| Formula | Space group | Theory | Bulk modulus B<sub>0</sub> [GPa] |
|---|---|---|---|
| Hf<sub>5</sub>N<sub>8</sub>Sn | F-43m | PET-OMAD-S (machine-learned potential) | 215 |
| Al<sub>3</sub>MgSr | I-4m2 | HISS | 52 |